Calculated properties

| Compound | Symmetry | Method | Result |
|---|---|---|---|
| Co-Pt compound CoPt₂ | Cmcm | DFT-r2SCAN | unscreened plasma energy of the conduction electrons 4.95 eV; minimum unscreened plasma energy over polarizations 4.77 eV; localized surface plasmon resonance quality factor −ε1/ε2 at 633 nm 0.51; solar absorptance of an opaque sample 30 %; luminous transmittance of a 10 nm thick film 16 %; width of the photon-energy range with hyperbolic dispersion 0.00 eV |
| PuRh2 | Fd-3m | DFT-r2SCAN | unscreened plasma energy of the conduction electrons 3.74 eV; minimum unscreened plasma energy over polarizations 3.63 eV; ħω of the lowest plasmon 10.14 eV; localized surface plasmon resonance quality factor −ε1/ε2 at 633 nm 0.32; solar absorptance of an opaque sample 34 %; luminous transmittance of a 10 nm thick film 18 % |